Simulation summary

| Compound | Symmetry | System | Functional | Remark | Result |
|---|---|---|---|---|---|
| CaZn4 | I4/mmm, No. 139 | keeping the CaAl4 lattice | DFT (PBEsol) | - | resistivity times mean free path, ρλ (along c) 11.43 10⁻¹⁶ Ω m² |
| Ti4CuGaC2 | P-6m2 | - | optB86b-vdW | doubtful: it includes the strain energy of another functional's geometry | energy of formation -0.65 eV per atom |
| PbMg2ZnSe4 | Pm | on the lattice of PbCd2ZnSe4 | B1WC | - | theoretical band gap 1.58 eV |
| RbCdTlCl6 | P312, No. 149 | - | DFT (PBEsol) | doubtful | hole mass (harmonic mean over directions) 5.189 m_e |
| Nb6Cr | C2/m | -1% uniaxial strain along [100] | HSE12s | - | volume 17.0 Å³ per atom |
| defect chalcopyrite CdGa2Te4 | - | - | r2SCAN meta-GGA | - | theoretical band gap 1.60 eV |
| TaNi5 | Cmmm | -1.5% biaxial strain in the (001) plane | r2SCAN meta-GGA | - | volume 11.3 Å³ per atom |
| CdSiN2 | I-42d | at 10 GPa | DFT (PBEsol) | - | volume 11.2 Å³ per atom |
| Cr2Tl | I4/mmm | - | DFT (PBEsol) | - | density 11.67 g/cm³; mean distance to the nearest neighbour 2.537 Å; lattice constant a 3.033 Å; lattice constant c 9.544 Å; mean distance from the Tl site to its 14 nearest neighbours 2.906 Å |
| PtCd3 | C2/m, No. 12 | - | r2SCAN+SOC | - | density of states within about 0.2 eV of the Fermi level 0.334 states/eV per atom; mean Fermi velocity 8.968 10⁵ m/s |
| Ir2NiPt2 | R-3m, No. 166 | - | optB88-vdW | - | net moment 0.09 μB per atom |
| Sn4SSe2Te | P2/m | - | r2SCAN+rVV10 | - | theoretical band gap 0.00 eV |
| Ir3Ga | Cmmm | - | rVV10 | - | volume 15.0 Å³ per atom |
| CaCu4P2 | R-3m | +0.5% biaxial strain in the (0001) plane | PET-OMAD-S (machine-learned potential) | - | energy relative to the unstrained cell 0.563 meV/atom; mean in-plane stress, positive in tension 1.250 GPa |
| NaNbO3 | R3c | - | r2SCAN meta-GGA | - | highest zone-centre vibration of the computed cell 916.4 cm⁻¹ |
| TiNbMoIr | F-43m, No. 216 | - | SevenNet-l3i5 (machine-learned potential) | - | energy of formation -0.47 eV per atom |